Simulation summary

Calculations on CsSbSe4 (P-1) (start: r²SCAN) with G0W0 from r²SCAN yield a minimum direct G0W0 band gap (r2SCAN starting point) of 2.27 eV and a direct QP gap minus fundamental QP gap (G_0W_0 from r2SCAN) of 0.23 eV.